Calculated properties

* Mg2Zn2H5F3 (space group Cm): PET-MAD-S 1.6 (machine-learned potential) Debye temperature from elastic wave velocities 440.0 K
* ordered In0.5Al0.5N (space group #31): GGA-PBE Debye temperature from elastic wave velocities 543.1 K
* InGa3Sb3As (space group #38): GGA-PBE (remark: doubtful) Debye temperature from elastic wave velocities 228.5 K
* TiCu2Al (space group P4mm): GGA-PBE Debye temperature from elastic wave velocities 364.5 K